Relaxed structures from a DFT study of Ta on Zr's site in HfZrO4 (P21)

They can include metastable forms and reference structures, such as a clean host or a free molecule. Learned potentials proposed many of the starting structures, and made any amorphous part.

A periodic cell (Hf16O64TaZr15, charge -3), relaxed in r2SCAN with forces of up to 0.55 eV/Å left:
96
Lattice="-0.0046 0 10.5321 10.0993 0 5.2652 -0.0023 10.1551 5.266" pbc="T T T"
Ta 1.748 2.009 2.381
Zr 3.834 0.028 2.703
O 2.857 3.348 3.401
O 0.224 1.342 3.859
O 5.25 1.299 3.877
O 0.195 6.42 3.861
O 0.071 3.953 4.193
O 2.757 0.887 4.464
O 7.932 0.747 4.591
O 2.88 5.791 4.581
Hf 3.891 2.585 5.086
Hf 6.233 0.019 5.418
Hf 1.149 0.076 5.42
Hf 1.181 5.121 5.456
O 2.131 8.173 5.855
O 7.176 3.235 5.953
O 2.213 3.302 6.011
O 4.837 1.266 6.444
O 9.991 1.357 6.522
O 4.861 6.339 6.463
O 4.828 3.808 6.694
O 2.162 0.721 7.189
O 7.218 0.701 7.189
O 7.205 5.785 7.207
O 2.136 5.75 7.251
O 1.782 10.059 7.485
Zr 6.21 7.624 7.729
Zr 1.212 7.731 7.711
Zr 1.184 2.593 7.755
Zr 6.196 2.557 7.772
Zr 8.981 0.081 8.036
Zr 3.836 5.051 8.146
Zr 8.959 5.069 8.081
O 7.923 3.245 8.604
O 2.991 8.155 8.587
O 7.936 8.355 8.586
O 2.869 3.162 8.75
O 5.231 1.239 9.111
O 0.183 6.42 9.134
O 5.219 6.35 9.129
O 0.204 1.329 9.157
O 5.269 3.816 9.325
O 0.236 3.859 9.329
O 0.176 8.939 9.331
O 5.25 8.914 9.318
O 7.942 0.748 9.816
O 7.861 5.853 9.839
O 2.937 0.476 9.852
O 2.852 5.771 9.896
Hf 8.956 2.591 10.343
Hf 8.919 7.637 10.333
Hf 3.877 7.609 10.355
Hf 3.64 2.314 10.571
Hf 6.207 5.037 10.687
Hf 1.122 5.116 10.791
O 7.277 3.291 11.247
O 7.215 8.339 11.199
O 2.212 8.446 11.186
O 2.155 3.437 11.462
O 4.985 1.216 11.697
O 9.913 1.333 11.744
O 4.867 6.328 11.718
O 9.9 6.382 11.738
O 9.792 8.897 11.846
O 4.88 8.879 11.911
O 4.863 3.77 11.983
O 9.924 3.844 11.989
O 7.251 0.709 12.449
O 7.218 5.779 12.471
O 2.156 5.912 12.467
Zr 6.249 2.546 13.01
Zr 6.259 7.616 12.981
Zr 1.171 7.708 12.991
Zr 3.83 5.096 13.31
Zr 8.946 5.131 13.341
Zr 3.892 10.144 13.294
Zr 8.941 0.058 13.352
O 2.947 8.273 13.812
O 7.954 3.273 13.903
O 7.946 8.348 13.861
O 5.235 6.343 14.382
O 0.196 8.943 14.548
O 5.242 3.832 14.611
O 5.289 8.87 14.553
O 7.899 5.844 15.114
Hf 3.893 7.602 15.597
Hf 8.934 7.658 15.61
Hf 8.96 2.607 15.679
Hf 6.267 10.142 15.916
Hf 6.232 5.074 15.99
Hf 1.184 10.14 16.03
O 7.244 8.346 16.492
O 9.915 6.464 17.023
O 9.699 3.977 17.053
O 4.846 8.865 17.131
O 9.902 8.969 17.167

A periodic cell (Hf16O64TaZr15, charge -2, atomic moments summing to 0.8 μB), relaxed in r2SCAN with forces of up to 0.36 eV/Å left:
96
Lattice="-0.0046 0 10.5321 10.0993 0 5.2652 -0.0023 10.1551 5.266" pbc="T T T"
Ta 1.743 2.019 2.465
Zr 3.854 0.024 2.71
O 2.847 3.379 3.408
O 0.216 1.329 3.863
O 5.252 1.301 3.885
O 0.194 6.404 3.855
O 0.061 3.94 4.196
O 2.735 0.903 4.44
O 7.933 0.732 4.596
O 2.878 5.808 4.577
Hf 3.893 2.591 5.091
Hf 6.223 0.018 5.424
Hf 1.145 0.063 5.425
Hf 1.176 5.115 5.445
O 2.117 8.173 5.843
O 7.188 3.234 5.95
O 2.214 3.305 6.006
O 4.826 1.27 6.451
O 10.024 1.335 6.504
O 4.859 6.339 6.468
O 4.846 3.813 6.702
O 2.163 0.719 7.187
O 7.218 0.711 7.188
O 2.137 5.769 7.239
O 7.209 5.778 7.207
O 1.838 10.105 7.4
Zr 6.218 7.613 7.733
Zr 1.211 7.724 7.705
Zr 1.186 2.584 7.751
Zr 6.211 2.551 7.752
Zr 8.975 0.075 8.039
Zr 3.874 0.006 8.06
Zr 3.826 5.074 8.118
Zr 8.966 5.054 8.073
O 7.907 3.247 8.612
O 2.975 8.168 8.597
O 7.928 8.35 8.593
O 2.889 3.195 8.692
O 0.196 1.299 9.146
O 5.22 1.26 9.114
O 5.226 6.341 9.135
O 0.191 6.402 9.133
O 0.237 3.836 9.322
O 0.19 8.933 9.319
O 5.237 8.915 9.325
O 5.232 3.795 9.382
O 7.935 0.75 9.817
O 7.865 5.849 9.836
O 2.881 0.642 9.925
O 2.86 5.752 9.897
Hf 8.902 7.618 10.34
Hf 8.945 2.586 10.354
Hf 3.872 7.608 10.36
Hf 3.818 2.479 10.482
Hf 6.222 5.069 10.706
Hf 1.129 5.077 10.775
O 7.202 8.336 11.203
O 2.21 8.431 11.196
O 7.269 3.301 11.255
O 2.148 3.276 11.38
O 4.985 1.232 11.686
O 9.909 1.319 11.742
O 4.865 6.344 11.734
O 9.895 6.37 11.736
O 9.79 8.889 11.848
O 4.865 8.898 11.934
O 4.858 3.786 11.979
O 9.927 3.834 11.989
O 7.241 0.713 12.455
O 7.215 5.788 12.474
O 2.161 5.864 12.456
Zr 6.252 2.549 13.022
Zr 6.251 7.636 12.99
Zr 1.173 7.675 12.981
Zr 8.924 0.045 13.343
Zr 3.849 5.115 13.335
Zr 8.945 5.122 13.34
O 2.914 8.321 13.843
O 7.955 3.267 13.906
O 7.945 8.357 13.868
O 5.241 6.361 14.397
O 5.241 3.84 14.61
O 0.183 8.914 14.551
O 5.266 8.889 14.567
O 7.904 5.841 15.112
Hf 3.89 7.603 15.613
Hf 8.94 7.647 15.608
Hf 8.966 2.588 15.677
Hf 6.271 10.134 15.926
Hf 6.242 5.078 15.994
Hf 1.138 10.105 15.968
O 7.25 8.343 16.497
O 9.927 6.437 17.008
O 9.723 3.946 17.062
O 4.85 8.866 17.143
O 9.907 8.948 17.173

A periodic cell (Hf16O64TaZr15, charge -2, atomic moments summing to 0.8 μB), relaxed in r2SCAN with forces of up to 0.49 eV/Å left:
96
Lattice="-0.0046 0 10.5321 10.0993 0 5.2652 -0.0023 10.1551 5.266" pbc="T T T"
O 2.022 0.365 2.096
Ta 1.413 2.363 2.051
O 2.847 3.133 3.321
O 0.241 1.369 3.836
O 5.251 1.272 3.889
O 0.17 6.43 3.863
O 0.055 3.961 4.198
O 2.836 5.764 4.546
O 2.9 0.707 4.613
O 7.885 0.775 4.571
Hf 3.847 2.536 5.102
Hf 1.161 0.073 5.405
Hf 6.231 0.014 5.459
Hf 1.152 5.112 5.452
O 2.168 8.27 5.92
O 2.189 3.29 5.989
O 7.262 3.302 5.989
O 4.842 6.335 6.447
O 4.843 1.281 6.482
O 9.802 1.258 6.52
O 4.847 3.805 6.704
O 2.136 0.727 7.214
O 7.178 0.71 7.212
O 2.137 5.785 7.221
O 7.19 5.777 7.198
Zr 6.23 7.604 7.731
Zr 1.195 7.685 7.706
Zr 1.161 2.577 7.758
Zr 6.199 2.554 7.777
Zr 3.871 0.005 8.058
Zr 8.948 0.072 8.084
Zr 3.844 5.077 8.109
Zr 8.939 5.077 8.092
Zr 3.892 10.132 8.096
O 7.914 3.262 8.607
O 2.925 8.281 8.604
O 7.925 8.362 8.6
O 2.841 3.228 8.697
O 0.143 1.328 9.127
O 0.155 6.426 9.131
O 5.207 6.351 9.116
O 5.227 1.265 9.159
O 0.184 8.947 9.321
O 5.243 8.894 9.339
O 5.202 3.811 9.367
O 0.204 3.885 9.379
O 2.921 0.59 9.844
O 7.906 0.744 9.838
O 2.81 5.892 9.817
O 7.867 5.861 9.811
Hf 8.957 2.572 10.346
Hf 3.855 7.629 10.375
Hf 8.922 7.657 10.358
Hf 3.681 2.441 10.478
Hf 6.197 0.009 10.695
Hf 1.177 0.074 10.736
Hf 6.213 5.046 10.699
Hf 1.141 5.213 10.737
O 7.287 3.287 11.246
O 2.172 8.418 11.208
O 7.229 8.362 11.223
O 2.449 3.782 11.425
O 9.895 1.316 11.734
O 4.835 6.319 11.695
O 9.88 6.376 11.738
O 4.83 1.24 11.773
O 4.86 8.873 11.94
O 9.879 8.898 11.911
O 4.959 3.788 12.001
O 9.921 3.839 12.013
O 7.193 0.718 12.446
O 7.211 5.796 12.449
O 2.125 5.994 12.476
Zr 6.25 2.551 13.034
Zr 6.218 7.596 13.006
Zr 1.143 7.734 13.01
Zr 3.739 4.995 13.238
Zr 8.899 0.048 13.333
Zr 8.913 5.13 13.345
O 7.937 3.289 13.913
O 2.887 8.332 13.859
O 7.925 8.338 13.867
O 5.18 6.314 14.343
O 5.192 3.798 14.634
O 5.249 8.865 14.595
O 0.165 8.967 14.582
O 7.862 5.857 15.102
Hf 3.855 7.581 15.591
Hf 8.898 7.671 15.61
Hf 8.953 2.581 15.66
Hf 6.197 5.069 15.963
O 7.226 8.367 16.497
O 9.833 6.395 17.019
O 10.039 3.789 17.203
O 4.854 8.866 17.196
O 9.875 8.95 17.165

A periodic cell (Hf16O64TaZr15, charge -2, atomic moments summing to 0.8 μB), relaxed in r2SCAN with forces of up to 0.17 eV/Å left:
96
Lattice="-0.0046 0 10.5321 10.0993 0 5.2652 -0.0023 10.1551 5.266" pbc="T T T"
O 2.159 0.798 1.937
Ta 1.1 2.666 2.42
O 2.882 3.161 3.363
O 5.228 1.217 3.867
O 0.196 1.286 3.878
O 0.231 6.362 3.874
O 0.176 3.765 4.103
O 2.811 5.804 4.549
O 2.855 0.71 4.592
O 7.875 0.686 4.579
Hf 3.852 2.508 5.091
Hf 1.145 0.051 5.43
Hf 1.14 5.072 5.428
O 7.165 3.207 5.924
O 2.184 3.269 5.98
O 2.209 8.379 6.001
O 4.832 1.237 6.474
O 9.882 1.263 6.498
O 4.832 6.321 6.455
O 4.836 3.788 6.665
O 2.133 0.724 7.213
O 7.186 0.679 7.208
O 7.206 5.747 7.173
O 2.132 5.774 7.173
Zr 6.224 2.529 7.721
Zr 1.163 2.566 7.746
Zr 1.16 7.606 7.759
Zr 6.231 7.562 7.754
Zr 3.848 0.003 8.075
Zr 8.928 0.025 8.074
Zr 9.017 5.023 8.053
Zr 3.833 5.058 8.064
Zr 3.816 10.135 8.083
O 2.9 3.207 8.61
O 7.92 3.213 8.614
O 2.867 8.292 8.623
O 7.928 8.317 8.612
O 5.23 1.244 9.14
O 0.167 1.27 9.149
O 5.199 6.301 9.104
O 0.146 6.362 9.143
O 0.208 3.813 9.295
O 5.243 3.785 9.324
O 0.176 8.897 9.348
O 5.198 8.825 9.396
O 2.806 5.77 9.797
O 7.9 5.831 9.811
O 2.841 0.733 9.85
O 7.895 0.706 9.854
Hf 3.883 2.518 10.371
Hf 8.901 2.517 10.364
Hf 3.791 7.532 10.425
Hf 8.919 7.612 10.358
Hf 6.239 5.06 10.682
Hf 6.188 10.102 10.719
Hf 1.172 0.02 10.75
Hf 1.173 5.001 10.86
O 7.225 3.249 11.234
O 2.213 3.264 11.233
O 7.254 8.334 11.249
O 2.186 8.48 11.22
O 4.848 1.244 11.738
O 4.939 6.33 11.68
O 9.886 6.35 11.735
O 9.875 1.287 11.765
O 4.851 3.79 11.921
O 9.888 3.816 11.922
O 4.858 8.849 11.999
O 9.918 8.882 11.956
O 2.381 6.147 12.272
O 7.194 0.693 12.466
O 7.226 5.748 12.453
Zr 6.191 2.535 13.007
Zr 6.218 7.563 13.019
Zr 1.182 7.686 12.983
Zr 8.897 0.004 13.349
Zr 3.71 4.976 13.322
Zr 8.928 5.08 13.348
O 7.926 3.226 13.86
O 7.932 8.304 13.887
O 2.861 8.372 13.925
O 5.178 6.302 14.381
O 5.223 3.767 14.584
O 0.171 8.91 14.623
O 5.232 8.857 14.633
O 7.872 5.802 15.098
Hf 8.892 2.512 15.591
Hf 3.86 7.597 15.629
Hf 8.918 7.6 15.631
Hf 6.199 5.045 15.971
Hf 6.213 10.12 15.993
O 7.238 8.328 16.509
O 9.708 3.74 17.031
O 9.921 6.354 17.042
O 4.866 8.855 17.238
O 9.882 8.904 17.196

A periodic cell (Hf16O64TaZr15, charge -3), relaxed in r2SCAN with forces of up to 0.15 eV/Å left:
96
Lattice="-0.0046 0 10.5321 10.0993 0 5.2652 -0.0023 10.1551 5.266" pbc="T T T"
Ta 1.497 2.255 2.107
O 1.83 0.171 2.152
Zr 3.83 0.05 2.708
O 2.78 3.282 3.412
O 0.246 1.367 3.842
O 0.169 6.413 3.825
O 5.242 1.3 3.855
O 0.037 3.967 4.223
O 2.879 0.751 4.561
O 7.893 0.778 4.551
O 2.85 5.792 4.552
Hf 3.866 2.552 5.073
Hf 6.228 0.013 5.415
Hf 1.173 0.068 5.387
Hf 1.183 5.097 5.451
O 2.15 8.224 5.878
O 2.214 3.291 6.02
O 7.273 3.308 5.979
O 4.854 1.277 6.45
O 4.853 6.336 6.431
O 9.829 1.272 6.497
O 4.852 3.8 6.678
O 2.155 0.714 7.207
O 7.194 0.685 7.183
O 2.148 5.77 7.227
O 7.201 5.777 7.19
Zr 6.211 7.619 7.712
Zr 1.205 7.703 7.686
Zr 6.198 2.546 7.77
Zr 1.194 2.573 7.766
Zr 8.97 0.067 8.048
Zr 3.853 5.044 8.117
Zr 8.952 5.04 8.064
O 7.944 3.216 8.582
O 2.936 8.262 8.573
O 7.922 8.359 8.577
O 2.862 3.196 8.737
O 5.244 1.234 9.115
O 0.166 1.319 9.128
O 0.17 6.42 9.107
O 5.202 6.362 9.093
O 5.282 3.825 9.305
O 0.177 8.942 9.308
O 5.242 8.919 9.292
O 0.215 3.871 9.377
O 7.94 0.731 9.811
O 7.862 5.841 9.797
O 2.83 5.861 9.825
O 2.949 0.481 9.862
Hf 8.966 2.564 10.345
Hf 3.869 7.637 10.33
Hf 8.915 7.624 10.323
Hf 3.633 2.321 10.581
Hf 1.167 0.019 10.721
Hf 6.211 5.034 10.678
Hf 1.157 5.178 10.74
O 7.3 3.293 11.234
O 7.213 8.34 11.181
O 2.182 8.419 11.176
O 2.403 3.699 11.441
O 4.974 1.206 11.703
O 9.922 1.306 11.727
O 4.852 6.322 11.671
O 9.896 6.354 11.708
O 4.861 8.876 11.9
O 9.83 8.87 11.861
O 4.943 3.769 12
O 9.943 3.821 12.021
O 7.249 0.707 12.42
O 7.227 5.791 12.438
O 2.142 5.981 12.455
Zr 6.268 2.536 13.011
Zr 6.227 7.594 12.967
Zr 1.155 7.715 12.985
Zr 8.924 0.04 13.32
Zr 3.75 5.009 13.253
Zr 8.932 5.122 13.324
Zr 3.891 10.146 13.301
O 2.909 8.306 13.817
O 7.93 8.329 13.846
O 7.952 3.283 13.897
O 5.195 6.315 14.33
O 0.17 8.94 14.546
O 5.274 8.852 14.547
O 5.218 3.806 14.618
O 7.88 5.842 15.087
Hf 3.873 7.59 15.57
Hf 8.913 7.654 15.588
Hf 8.957 2.586 15.656
Hf 6.246 10.136 15.908
Hf 6.21 5.075 15.961
O 7.233 8.339 16.476
O 9.852 6.382 16.991
O 4.838 8.866 17.139
O 9.884 8.936 17.145
O 10.04 3.778 17.202

A periodic cell (Hf32O128TaZr31, charge -3), relaxed in r2SCAN:
192
Lattice="10.1016 -10.1551 -0.0009 -10.1016 -10.1551 0.0009 -10.097 0 -10.5312" pbc="T T T"
Hf -16.582 -7.86 -10.489
Hf -13.951 -10.17 -10.4
Hf -3.862 -10.152 -10.355
Hf -8.926 -10.115 -10.359
Hf -14.009 -5.112 -10.359
Hf -13.963 -15.235 -10.345
Hf -8.978 -15.203 -10.277
Hf -19.028 -10.18 -10.309
Hf -8.92 -5.036 -10.334
O -2.899 -11.98 -9.859
O -2.914 -6.924 -9.863
O -7.976 -1.986 -9.941
O -12.944 -11.961 -9.83
O -7.896 -11.892 -9.833
O -12.935 -6.866 -9.817
O -7.9 -6.872 -9.827
O -7.941 -16.865 -9.599
O -15.231 -8.938 -9.353
O -10.222 -18.964 -9.274
O -10.495 -16.345 -9.279
O -5.252 -13.968 -9.341
O -10.284 -13.862 -9.307
O -5.25 -8.885 -9.334
O -10.282 -8.839 -9.325
O -10.304 -3.781 -9.318
O -5.245 -3.81 -9.335
O -15.349 -11.445 -9.189
O -0.312 -11.419 -9.208
O -5.242 -16.529 -9.086
O -10.287 -11.357 -9.134
O -5.241 -11.42 -9.114
O -10.275 -6.313 -9.112
O -5.253 -6.336 -9.114
O -13.002 -14.53 -8.598
O -2.891 -14.524 -8.594
O -7.936 -14.391 -8.602
O -2.88 -9.453 -8.606
O -12.959 -9.446 -8.614
O -7.941 -9.424 -8.598
O -7.962 -4.392 -8.574
O 1.783 -10.234 -8.319
Ta -8.395 -18.277 -8.155
Zr -13.978 -12.68 -8.065
Zr -3.854 -12.685 -8.068
Zr -8.932 -12.618 -8.052
Zr -13.974 -7.612 -8.057
Zr -8.912 -7.577 -8.059
Zr -3.868 -7.6 -8.072
Zr -8.889 -2.42 -8.086
Zr -16.377 -10.129 -7.814
Zr -11.251 -15.242 -7.719
Zr -6.279 -15.214 -7.746
Zr -11.282 -10.112 -7.722
Zr -6.229 -10.131 -7.727
Zr -1.123 -10.085 -7.742
Zr -11.267 -5.026 -7.734
Zr -6.243 -5.041 -7.719
O -12.263 -11.956 -7.194
O -2.159 -11.975 -7.194
O -7.208 -11.94 -7.174
O -12.254 -6.89 -7.181
O -7.206 -6.904 -7.174
O -2.194 -6.902 -7.188
O -7.112 -2.004 -7.203
O -7.266 -16.953 -7.119
O -9.917 -13.899 -6.667
O -4.879 -13.948 -6.675
O -4.866 -8.872 -6.669
O -9.915 -8.844 -6.656
O 0.215 -8.827 -6.659
O -9.895 -3.76 -6.669
O -4.856 -3.798 -6.66
O -14.968 -8.854 -6.644
O -4.856 -16.477 -6.45
O -14.948 -11.395 -6.463
O -9.912 -11.374 -6.457
O -4.845 -11.404 -6.466
O 0.172 -11.391 -6.455
O -9.898 -6.31 -6.456
O -4.856 -6.332 -6.451
O 0.044 -6.219 -6.342
O -2.193 -14.475 -5.961
O -12.303 -9.387 -5.952
O -7.252 -9.394 -5.95
O -2.185 -9.404 -5.977
O 2.768 -9.301 -6.045
O -2.234 -4.281 -5.953
O -7.258 -14.449 -5.949
O -7.217 -4.386 -5.914
Hf -1.166 -12.672 -5.45
Hf -6.22 -17.738 -5.448
Hf -11.288 -12.674 -5.438
Hf -6.222 -12.677 -5.442
Hf -11.272 -7.585 -5.435
Hf -6.218 -7.594 -5.425
Hf -1.172 -7.577 -5.441
Hf -6.206 -2.541 -5.432
Hf -8.939 -15.216 -5.1
Hf -3.878 -15.217 -5.102
Hf -13.993 -10.13 -5.101
Hf -8.929 -10.129 -5.077
Hf -3.853 -10.137 -5.103
Hf 1.149 -10.106 -5.109
Hf -8.92 -5.055 -5.083
Hf -3.874 -5.066 -5.082
O -2.848 -17.017 -4.559
O -7.9 -11.924 -4.569
O -2.837 -11.942 -4.567
O 2.21 -11.928 -4.589
O -2.86 -1.778 -4.561
O -7.897 -6.872 -4.531
O -2.851 -6.847 -4.542
O 2.212 -6.844 -4.54
O -5.239 -13.951 -4.073
O -0.189 -13.934 -4.067
O -10.299 -8.856 -4.051
O -5.233 -8.875 -4.077
O -0.2 -8.855 -4.058
O 4.835 -8.871 -4.063
O -0.204 -3.785 -4.063
O -5.24 -3.805 -4.046
O -5.219 -16.487 -3.854
O -0.192 -16.473 -3.868
O -10.292 -11.396 -3.871
O -5.212 -11.423 -3.887
O -0.173 -11.399 -3.863
O 4.867 -11.404 -3.856
O -5.264 -6.351 -3.847
O -0.166 -6.33 -3.796
O 2.163 -9.434 -3.362
O -2.897 -19.582 -3.332
O -7.955 -14.518 -3.321
O -2.882 -14.519 -3.345
O 2.151 -14.533 -3.315
O -7.946 -9.446 -3.31
O -2.889 -9.448 -3.339
O -2.892 -4.352 -3.325
Zr -3.852 -17.747 -2.784
Zr -8.926 -12.669 -2.798
Zr -3.857 -12.683 -2.803
Zr 1.192 -12.672 -2.803
Zr -8.927 -7.583 -2.778
Zr 1.195 -7.582 -2.787
Zr -3.884 -2.524 -2.792
Zr -3.905 -7.593 -2.749
Zr -6.242 -15.215 -2.47
Zr -1.172 -15.204 -2.456
Zr -6.206 -10.171 -2.496
Zr -1.175 -10.121 -2.474
Zr 3.868 -10.127 -2.463
Zr -11.277 -10.124 -2.446
Zr -6.243 -5.117 -2.384
Zr -1.189 -5.062 -2.449
O -7.157 -12.07 -1.99
O -2.145 -17.04 -1.908
O -2.149 -11.966 -1.93
O 2.888 -11.97 -1.926
O -2.144 -6.917 -1.916
O 2.909 -6.911 -1.919
O -2.175 -1.814 -1.924
O -7.239 -6.991 -1.787
O -4.862 -13.969 -1.411
O 0.16 -13.922 -1.402
O -9.913 -8.851 -1.382
O -4.879 -8.91 -1.41
O 0.191 -8.86 -1.401
O 5.24 -8.872 -1.401
O -4.903 -3.788 -1.396
O 0.173 -3.791 -1.391
O -4.855 -16.492 -1.197
O 0.235 -16.467 -1.225
O -9.912 -11.405 -1.245
O -4.815 -11.444 -1.242
O 0.206 -11.39 -1.201
O 5.227 -11.406 -1.193
O -4.811 -6.321 -1.232
O 0.204 -6.322 -1.166
O -2.206 -14.467 -0.697
O 2.816 -14.478 -0.685
O -7.167 -9.7 -0.67
O -2.177 -9.402 -0.7
O 2.848 -9.389 -0.706
O 7.917 -9.423 -0.679
O 2.877 -4.391 -0.689
O -2.224 -4.346 -0.687
Hf -6.217 -12.704 -0.2
Hf -1.165 -12.663 -0.175
Hf 3.861 -12.689 -0.156
Hf -1.17 -7.587 -0.16
Hf 3.884 -7.594 -0.161
Hf -1.187 -2.524 -0.174
Hf -1.13 -17.722 -0.125

A periodic cell (Hf32O128TaZr31, charge -2, atomic moments summing to 0.8 μB), relaxed in r2SCAN:
192
Lattice="10.1016 -10.1551 -0.0009 -10.1016 -10.1551 0.0009 -10.097 0 -10.5312" pbc="T T T"
Hf -19.067 -10.217 -10.375
Hf -13.939 -10.179 -10.392
Hf -3.867 -10.156 -10.364
Hf -8.923 -10.128 -10.362
Hf -13.958 -15.241 -10.348
Hf -8.97 -15.245 -10.289
Hf -13.989 -5.091 -10.348
Hf -8.918 -5.043 -10.342
O -7.982 -1.989 -9.96
O -2.899 -11.985 -9.861
O -2.902 -6.924 -9.863
O -12.936 -11.966 -9.832
O -7.89 -11.913 -9.838
O -12.938 -6.866 -9.816
O -7.896 -6.874 -9.833
O -7.946 -17.027 -9.69
O -15.221 -8.922 -9.374
O -10.181 -18.986 -9.304
O -10.466 -16.378 -9.272
O -5.246 -13.962 -9.333
O -10.27 -13.89 -9.32
O -10.283 -8.852 -9.331
O -5.247 -8.887 -9.339
O -10.303 -3.792 -9.324
O -5.238 -3.816 -9.337
O -15.343 -11.447 -9.19
O -0.309 -11.429 -9.211
O -5.241 -16.518 -9.087
O -10.278 -11.378 -9.135
O -5.238 -11.418 -9.118
O -10.275 -6.323 -9.118
O -5.247 -6.341 -9.119
O -12.989 -14.536 -8.603
O -7.932 -14.453 -8.615
O -2.891 -14.523 -8.597
O -12.959 -9.454 -8.61
O -7.94 -9.432 -8.606
O -2.873 -9.45 -8.617
O -7.954 -4.387 -8.585
O 1.835 -10.203 -8.405
Ta -8.38 -18.284 -8.069
Zr -13.968 -12.692 -8.065
Zr -3.853 -12.675 -8.065
Zr -8.922 -12.647 -8.062
Zr -13.959 -7.616 -8.051
Zr -8.909 -7.584 -8.064
Zr -3.868 -7.604 -8.074
Zr -8.886 -2.429 -8.098
Zr -16.353 -10.132 -7.825
Zr -1.13 -10.093 -7.751
Zr -11.24 -15.259 -7.728
Zr -6.254 -15.191 -7.724
Zr -11.274 -10.125 -7.724
Zr -6.229 -10.135 -7.732
Zr -11.26 -5.03 -7.736
Zr -6.241 -5.048 -7.723
O -12.26 -11.963 -7.194
O -7.202 -11.959 -7.183
O -2.154 -11.97 -7.199
O -12.249 -6.892 -7.185
O -7.202 -6.91 -7.181
O -2.189 -6.911 -7.192
O -7.124 -1.979 -7.202
O -7.263 -16.922 -7.124
O -9.91 -13.914 -6.676
O -4.863 -13.939 -6.663
O -9.911 -8.853 -6.661
O -4.866 -8.874 -6.672
O 0.208 -8.838 -6.669
O -9.892 -3.761 -6.675
O -4.855 -3.8 -6.663
O -14.966 -8.853 -6.648
O -4.848 -16.472 -6.458
O -14.952 -11.393 -6.471
O -9.905 -11.388 -6.461
O -4.846 -11.402 -6.463
O 0.186 -11.392 -6.473
O -9.896 -6.314 -6.464
O -4.858 -6.335 -6.449
O 0.054 -6.233 -6.345
O 2.733 -9.264 -6.095
O -2.187 -14.475 -5.965
O -7.252 -14.441 -5.951
O -12.301 -9.391 -5.958
O -7.251 -9.401 -5.953
O -2.184 -9.412 -5.98
O -2.225 -4.292 -5.961
O -7.22 -4.381 -5.925
Hf -6.21 -17.73 -5.452
Hf -1.163 -12.671 -5.456
Hf -11.285 -12.684 -5.446
Hf -6.219 -12.669 -5.434
Hf -11.269 -7.591 -5.438
Hf -6.219 -7.599 -5.427
Hf -1.169 -7.585 -5.446
Hf -6.211 -2.539 -5.441
Hf -8.933 -15.222 -5.106
Hf -3.867 -15.212 -5.098
Hf -13.991 -10.134 -5.108
Hf -8.929 -10.137 -5.084
Hf -3.858 -10.137 -5.105
Hf 1.145 -10.112 -5.111
Hf -8.922 -5.056 -5.095
Hf -3.869 -5.067 -5.09
O -2.843 -17.015 -4.561
O -7.899 -11.928 -4.566
O -2.843 -11.942 -4.57
O 2.211 -11.919 -4.59
O -2.855 -1.78 -4.564
O -7.895 -6.869 -4.543
O -2.846 -6.857 -4.548
O 2.217 -6.844 -4.543
O -5.236 -13.944 -4.07
O -0.189 -13.937 -4.071
O -10.298 -8.863 -4.061
O -5.238 -8.874 -4.073
O -0.199 -8.861 -4.062
O 4.831 -8.872 -4.076
O -5.241 -3.805 -4.054
O -0.197 -3.793 -4.071
O -5.216 -16.486 -3.862
O -0.184 -16.479 -3.873
O -10.29 -11.406 -3.87
O -5.224 -11.407 -3.869
O -0.177 -11.401 -3.872
O 4.87 -11.408 -3.864
O -5.24 -6.346 -3.831
O -0.164 -6.337 -3.801
O 2.168 -9.434 -3.377
O -2.904 -19.584 -3.34
O -7.944 -14.508 -3.329
O -2.881 -14.514 -3.345
O 2.155 -14.521 -3.327
O -7.946 -9.446 -3.312
O -2.89 -9.439 -3.342
O -2.889 -4.358 -3.332
Zr -3.853 -17.747 -2.789
Zr -8.923 -12.678 -2.808
Zr -3.86 -12.674 -2.804
Zr 1.187 -12.674 -2.809
Zr -8.925 -7.59 -2.786
Zr -3.884 -7.602 -2.772
Zr 1.195 -7.589 -2.791
Zr -3.881 -2.528 -2.8
Zr -6.236 -15.22 -2.475
Zr -1.172 -15.214 -2.461
Zr -6.226 -10.15 -2.466
Zr -11.294 -10.13 -2.464
Zr -1.174 -10.126 -2.475
Zr 3.867 -10.135 -2.472
Zr -1.183 -5.066 -2.461
Zr -6.252 -5.096 -2.418
O -7.188 -12.004 -1.954
O -2.145 -17.05 -1.912
O -2.151 -11.965 -1.926
O 2.891 -11.986 -1.93
O -2.163 -6.903 -1.909
O 2.909 -6.912 -1.924
O -2.175 -1.823 -1.929
O -7.223 -6.954 -1.849
O -4.863 -13.962 -1.413
O 0.174 -13.942 -1.404
O -9.922 -8.873 -1.398
O -4.885 -8.895 -1.413
O 0.19 -8.868 -1.405
O 5.239 -8.88 -1.409
O -4.883 -3.812 -1.4
O 0.175 -3.799 -1.402
O -4.852 -16.493 -1.202
O 0.235 -16.49 -1.231
O -9.925 -11.423 -1.244
O -4.834 -11.431 -1.231
O 0.206 -11.402 -1.208
O 5.228 -11.418 -1.199
O -4.874 -6.362 -1.154
O 0.202 -6.329 -1.173
O -2.201 -14.476 -0.702
O 2.83 -14.505 -0.681
O -2.183 -9.398 -0.706
O 2.847 -9.397 -0.714
O 7.918 -9.432 -0.683
O -2.215 -4.35 -0.691
O 2.876 -4.385 -0.703
O -7.225 -9.512 -0.603
Hf -6.215 -12.716 -0.192
Hf -1.158 -12.682 -0.175
Hf 3.864 -12.701 -0.163
Hf -1.168 -7.59 -0.16
Hf 3.884 -7.601 -0.167
Hf -1.196 -2.54 -0.176
Hf -1.129 -17.738 -0.13
Hf -6.285 -7.68 -0.055
